the gas-phase reaction Zr(OMe)3(OtBu) → Zr(OMe)2(OtBu) + OMe
functional: a collision-limit estimate on CCSD(T)//PBE0-D3(BJ)
remark: not checked against measurements
upper-limit estimate of log10(k∞ / s⁻¹) at T = 200 °C: -32.4
upper-limit estimate of log10(k∞ / s⁻¹) at T = 300 °C: -23.2
upper-limit estimate of log10(k∞ / s⁻¹) at T = 400 °C: -16.8

*CHOH → *HCO + *H over Ru(10-11)
functional: optB88-vdW//rev-vdW-DF2
remark: not checked against measurements
reaction energy relative to isolated adsorbed species, without coadsorbate interactions: -0.98 eV

*CH3CH2CH → *CH3CH2C + *H over Rh(111)
functional: r2SCAN+rVV10//rev-vdW-DF2
remark: the same calculation in rev-vdW-DF2 missed its lab check; the slab's lower magnetic state isn't used
reaction barrier measured from the adsorbed reactant: 0.02 eV

a-SiO2 slab with 4.1 surface OH per nm², reaction O-H* + acetone → O-(acetone·H)*, 1.45 nm² cell
functional: rev-vdW-DF2//r2SCAN+rVV10
remark: r2SCAN+rVV10 missed its lab check on barriers; one patch of a glass that a learned potential made; the slab has a lower form
energy barrier with respect to the adsorbed state: 1.39 eV
apparent activation energy relative to the separated reactants: 0.25 eV

Co (space group P63/mmc), (11-24) surface, unreconstructed, vicinal to (0001)
functional: r2SCAN+rVV10 on rescaled PBEsol geometries
remark: not checked against measurements
work function Φ: 4.39 eV
experiment: Co (phase not stated): work function = 5 eV (typical literature value)

Cu adatom on free-standing monolayer 2H-MoTe2
functional: r2SCAN+rVV10
remark: the same atoms are lower as another defect; such values missed their lab check
(0/+1) donor level above the valence band: 0.71 eV
(0/+1) donor level below the conduction band: 0.47 eV
ε(+1/0) vs. vacuum: -4.37 eV
(-1/0) acceptor level above the valence band: 1.35 eV
(-1/0) acceptor level below the conduction band: -0.17 eV
ε(0/-1) vs. vacuum: -3.73 eV

an isolated pair of neutral Al and Hg atoms, lowest electronic state found, spin-unrestricted
functional: scalar-relativistic r2SCAN
excess of α over β electrons at an interatomic distance of 1.2 Å: 3
excess of α over β electrons at an interatomic distance of 1.3 Å: 1
excess of α over β electrons at an interatomic distance of 1.4 Å: 1
excess of α over β electrons at an interatomic distance of 1.5 Å: 1
excess of α over β electrons at an interatomic distance of 1.6 Å: 1
excess of α over β electrons at an interatomic distance of 1.8 Å: 1

gaseous ScFCl2, name: dichlorofluoroscandium
functional: ωB97M-V//ωB97X-D3(BJ)
Sc 3d character of the added electron's orbital in the geometry-optimised anion: 55 %
Sc 4s character of the added electron's orbital in the geometry-optimised anion: 30 %
proportion of the added electron's orbital lying outside the occupied shells of the free atoms at the optimized anion geometry: 15 %
RMS radius of the excess-electron orbital in the relaxed anion: 1.7 Å

the reaction star-C4* → CCC* + C* on Si-terminated tetragonal WSi2(112), star-C4: three bare carbon atoms around a fourth
functional: r2SCAN+rVV10//rev-vdW-DF2
remark: not checked against measurements; the surface itself rearranges
reaction energy relative to isolated adsorbed species, without coadsorbate interactions: -0.55 eV

Cu(CH3C(O)CHC(CH2)O) adsorbed on Al-terminated θ-CuAl2(001)
functional: rev-vdW-DF2
remark: this method missed its lab check
energy of formation from Cu(s), CH4(g), H2O(g) and H2(g): 3.77 eV

gaseous Sn(nPr)4
functional: PBE0-D3(BJ)
permanent dipole moment: 0.00 D
energy of the highest occupied molecular orbital: -6.94 eV
computed HOMO–LUMO gap: 6.72 eV
zero-point vibrational energy (ZPVE): 982.7 kJ mol⁻¹
standard molar entropy at 298 K: 595 J/(mol K)
harmonic wavenumber of the most intense infrared absorption: 3104 cm⁻¹

gas-phase dissociation dmbd → CH3C(CH2)C(CH2)2 + H, parent molecule: 2,3-dimethyl-1,3-butadiene
functional: ωB97M-V//ωB97X-D3(BJ)
remark: not checked against measurements
bond cleavage energy at 0 K: 3.83 eV

Hf in place of one Ni atom 0.3 Å below the Ni/Si-terminated NiSi(111) surface, axes b < a < c, Hf relaxes off the site
functional: RPBE on rescaled rev-vdW-DF2 geometries
remark: the same calculation in rev-vdW-DF2 missed its lab check on pure metals; reference state: metastable, as a structure with a displaced host atom lies lower
energy of segregation from the corresponding site 4.0 Å deep to this site (negative if favorable): -1.53 eV

Ir(111), with a quarter layer of O in fcc hollows (2×2), Zr atom (bonded to 4 Cl, and to O and Ir of the surface) of intact adsorbed ZrCl4, coverage 0.98 per nm²
functional: RPBE ΔSCF on r2SCAN+rVV10 geometries
remark: not checked against measurements; less sure for a transition metal in a compound
ΔEB(Zr 3d5/2) relative to Zr bound to 4 Cl in ZrCl4(g), with the adsorbate-free work function φ added to the Fermi-referenced EB: -2.68 eV

gas-phase ion-pair formation e⁻ + SnEtCl2 → SnCl2⁻ + C2H5⁺ + e⁻
functional: r2SCAN-D4//ωB97X-D3(BJ)
remark: not checked against measurements
0 K thermochemical limit for the reaction: 7.44 eV

reactant complex of the gas-phase reaction HfCp2Cl2 + HOSiH2OSiH2OH → Hf(OSiH2OSiH2OH)CpCl2 + CpH, singlet; second reactant: a molecular model of a pair of neighbouring silanols; surface modeled: silica
functional: ωB97X-D3(BJ)
entropy change from the isolated reactants at 298 K and 1 bar: -188.7 J/(mol K)
overall charge on the first reactant's atoms by Hirshfeld (stockholder) partitioning: 0.16 e

unsupported 8-cation-layer (111) slab cleaved from ferroelectric o-Hf0.5Zr0.5O2 (Pca21), polar axis c, Hf and Zr in alternate planes, with 1 × (OH⁻ added on the positive face and H⁺ added on the negative face) per 45 Å² cell
functional: r2SCAN on r2SCAN+rVV10 geometries
remark: not checked against measurements
surface energy γ (mean of both faces, relative to the crystal and free H2O at 0 K): 1.01 J m⁻²
energy with respect to the bulk monoclinic (P21/c) phase and isolated H2O at 0 K: 234.2 meV per cation
energy of the uncleaved crystal above the bulk monoclinic phase (space group P21/c): 54.6 meV per cation
reaction energy relative to the bare film per pair of charges added to the surfaces, with uptake of H2O (negative if favorable): -2.750 eV

antipolar Pbca phase of HfO2 with 12.5% of the cations replaced by Al, another 6.25% by Ti and 3.12% of the O atoms removed for charge compensation, stress-free, one quasi-random Hf26Al4Ti2O62 cell
functional: DFT (r2SCAN)
remark: not checked against measurements
smallest pseudocubic lattice constant: 4.957 Å
intermediate pseudo-cubic cell parameter: 5.020 Å
largest of the three pseudocubic cell lengths: 5.160 Å

gaseous Zn(OiPr)2, name: diisopropoxozinc
functional: binary-encounter-Bethe (BEB) theory on Hartree-Fock orbitals with an ωB97M-V threshold
remark: not checked against measurements
⟨σ_ion v⟩ for Maxwellian electrons at kT_e = 2 eV: 3.6e-16 m³/s
⟨σ_ion v⟩ for Maxwellian electrons at kT_e = 3 eV: 3.1e-15 m³/s
⟨σ_ion v⟩ for Maxwellian electrons at kT_e = 5 eV: 2.2e-14 m³/s
⟨σ_ion v⟩ for Maxwellian electrons at kT_e = 10 eV: 1.3e-13 m³/s

gas-phase reaction MoBr5 → MoBr4 + Br
functional: a collision-limit estimate on ωB97M(2)//PBE0-D3(BJ)
remark: not checked against measurements
upper-limit estimate of log10(k∞ / s⁻¹) at T = 200 °C: 1.3
upper-limit estimate of log10(k∞ / s⁻¹) at T = 300 °C: 3.8
upper-limit estimate of log10(k∞ / s⁻¹) at T = 400 °C: 5.5

tetragonal (P42/nmc) Hf0.5Zr0.5O2 with Y on 3.12% of the cation sites, Ga on 3.12% of the cation sites and compensating vacancies on 1.56% of the O sites, stress-free, one quasi-random Hf15Zr15YGaO63 cell
functional: DFT-PBEsol
remark: the same calculation in r2SCAN+rVV10 missed its lab check
E − E_Pca2_1: 13.2 meV per formula unit

single W adatom on Mo(110) with Si in a quarter of its top layer
functional: RPBE
remark: not checked against measurements; the added element's arrangement is assumed
adatom migration barrier for hopping in the most favourable direction: 0.974 eV
exchange-mechanism migration barrier of the adatom at the surface: 0.676 eV

amorphous HfO2 on amorphous SiO2, Hf atom (bonded to 5 O at 1.96 to 2.31 Å and 1 Hf at 3.63 Å; 2.1 Å from the defect's centre; 0.9 Å into the amorphous HfO2 from the interface) at an O vacancy (charge 0; 2.7 Å into the amorphous HfO2 from the interface) in a stack
functional: r2SCAN ΔSCF on HSE06 geometries
remark: atoms' shifts narrowly missed their lab check; one small model of the interface; the frozen core made Hf's shifts 21% too large in test molecules
ΔBE(Hf 4f) vs. the interior mean of defect-free amorphous HfO2: -0.79 eV

monoclinic (P21/c) Hf0.5Zr0.5O2 with Ca on 3.12% of the cation sites and compensating vacancies on 1.56% of the O sites, clamped to the polar phase's (001) plane at +2% biaxial strain, in its own lowest orientation, one quasi-random Zr16Hf15CaO63 cell
functional: r2SCAN+rVV10
volume per cation site: 34.97 Å^3
(σxx + σyy)/2 with z along the plane normal, tensile positive: -0.2 GPa